DFT results

Formula; Case; Functional; Remark; Saddle-point energy with respect to the gaseous reactant [eV]
decomposition of adsorbed HCOOH to adsorbed HCO and adsorbed OH on Mo(110) with 5.3 preadsorbed Br atoms per nm²; cell cross-section 1.12 nm^2; RPBE//rev-vdW-DF2; "the layer rearranges into a higher form than its reference, and a lower one may exist; any barrier to entering the layer is left out"; 0.47